Calculations on Si0.96875Sn0.03125/Si0.5Ge0.5 on Si0.84375Ge0.15625(001) with HSE06 + SOC yield a conduction band offset E_c(Si0.5Ge0.5) − E_c(Si0.96875Sn0.03125) of 0.213 eV, a valence band offset E_v(Si0.96875Sn0.03125) − E_v(Si0.5Ge0.5) of -0.381 eV, a computed band gap E_g of Si0.96875Sn0.03125 of 1.03 eV and a computed band gap E_g of Si0.5Ge0.5 of 0.858 eV.
Calculations on P-31m PbSb2O6(10-12) on Cmcm NaAlF4(010) with r2SCAN+rVV10 yield a work of separation W_sep of 0.700 J/m2, a shortest interatomic distance across the interface of 2.25 angstrom and an interfacial dipole of 1.28 eV.